Calculated properties

Formula	Theory	Remark	Result
glassy Si–Ge–Sr–O (18.5 at.% Si, 9.1 at.% Ge, 8.7 at.% Sr and 63.8 at.% O)	r2SCAN+rVV10	a learned potential made the glass; this method failed its lab check; its conductivities tend to be low	vibrational thermal conductivity at 600 K in the Allen–Feldman model 0.719 W m-1 K-1
amorphous In19Si17Se64	r2SCAN+rVV10	a learned potential made the glass	ε∞ 5.82; ε_static 10.8